{"compound": "Au4C6Se3S3", "space_group": "#1", "method": "DFT (PBEsol)", "average Se nearest-neighbor distance [angstrom]": 1.921}
{"compound": "Ba2SiSe5", "space_group": "Cm", "method": "DFT (PBEsol)", "average Se nearest-neighbor distance [angstrom]": 2.311}